Simulation summary

r2SCAN+rVV10 gives the (001) surface of Te2O5 (space group P21) a semilocal electron affinity of 4.99 eV and a semilocal ionisation energy of 7.62 eV.
r2SCAN+rVV10 predicts that the (101) surface of weberite-type La3TaO7 has a semilocal electron affinity of 2.13 eV and a semilocal ionisation energy of 6.07 eV.